Computed values

Cd₃Zn₅S₆Se₂ in P3m1 by sX-LDA -> computed band-gap energy 1.48 eV
CuAgGa₂S₂Se₂ in P1, on the lattice of CuAgIn2S2Se2 by PBEsol0 -> computed band-gap energy 1.78 eV